Computed values

- AlP (P42/mnm), (001) surface, 7.8 Å film: rSCAN ionisation energy 6.04 eV
- InSiS3 (C2/m, no. 12), atomically thin sheet, 2 layers: PET-OMat-S+D3(BJ) (machine-learned potential) cleavage energy E_cl 0.32 J m⁻²
- Al3Pt5 (Pbam, no. 55), arsenic replacing aluminum (As_Al) (next to 2 Al and 10 Pt), 1 in 12: r²SCAN cell length a 5.434 Å, lattice parameter b 10.91 Å, c 3.971 Å, average of the 12 shortest interatomic distances from the doping site 2.857 Å, relative change in volume per atom 1.274 %
- rock salt NbC (Fm-3m, no. 225), antimony replacing niobium (Sb_Nb), 1 in 16: HISS density of electronic states g(E) within roughly 0.4 eV on either side of the Fermi level 0.274 states/eV per atom
- NbZnF6 (P312, no. 149), neutral missing fluorine atom (V_F), 24-atom cell: r²SCAN density of electronic states g(E) within roughly 0.4 eV on either side of the Fermi level 0.712 states/eV per atom
- InNi2CoSb (P-6m2, no. 187), mercury replacing indium (Hg_In), 1 in 6: MS-PBEl (remark: doubtful: it includes the strain energy of another functional's geometry) substitution energy E_sub 0.86 eV
- Pd4CuIn (C2/m): GGA-PBEsol Debye temperature from elastic wave velocities 283.9 K
- AuLa3S6 (110) (P-1, no. 2), 7.1 Å film: r²SCAN surface energy per unit area 0.59 J m⁻²